First-principles data

Y2Se3 in C2/m was studied in r2SCAN + SOC, where its intrinsic carrier concentration at 900 K equals 9.7e+15 cm⁻³.